When NaH2N (space group Pmmn) is calculated with r²SCAN+D4, the static permittivity is 17.3. When Ti2VCu (space group P4_2/mmc) is calculated with DFT-HSE06, the calculated band gap is 0.00 eV. We ran DFT-r2SCAN on InPS2Se2 (space group P1) (remark: doubtful: two programs disagree under PBEsol) and found that its mean electron mass is 1.05 m_e. When Lu2Si2O7 (space group P2_1/c) is calculated with DFT-PBEsol, the bulk modulus is 148 GPa.